Within PBE0, ordered In0.25Al0.75P0.5Sb0.25As0.25 [#8] is found to have a longitudinal speed of sound in a polycrystal of 5.688 km/s, a transverse speed of sound in a polycrystal of 3.205 km/s and an elastic Debye temperature of 366.5 K.
CoCu7 [#225] was studied in DFT-HSE06 (remark: not the ground state; doubtful), where its longitudinal speed of sound in a polycrystal equals 4.848 km/s, its transverse speed of sound in a polycrystal equals 2.563 km/s and its elastic Debye temperature equals 371.5 K.